Simulation summary

a hexagonal Zr5Bi3(11-20) slab (P6_3/mcm) was studied in r2SCAN+rVV10, where its surface energy per unit area equals 1.2 J m-2.
orthorhombic Ba4La12Ni16Sn29Sb3 (Cmm2) was studied in r2SCAN, where its net spin moment equals 0.0 μB/atom.
Within HSE06, BaGeSiO5 (P21/m) (carriers: electrons) is found to have a minimum vertical separation between the two lowest conduction bands near the CBM (HSE06, up to 5 eV) of 0.71 eV.
Within r2SCAN, a hexagonal Sc2Re3Os(20-21) slab (P6_3/mmc) is found to have a surface energy per unit area of 2.8 J m-2.